Simulation summary

At the revTPSS level, layered perovskite distrontium ruthenate in No. 139 (remark: in its own antiferromagnetic order) shows a magnetic moment of 0.00 μB per atom.
At the PBE0 level, KEuPSe4 in No. 11 shows a spin moment of Eu of 6.93 μB.
At the LAK level, MoI2 in Cmce shows a theoretical band gap of 1.97 eV.
When CuSe (P63/mmc) is measured, a = 3.94, c = 17.25 Å (klockmannite, approximately B18 type, subcell; superstructure a'=12a). According to rVV10, klockmannite copper(II) selenide in No. 194 has a lattice constant a of 4.059 Å and a lattice constant c of 17.694 Å.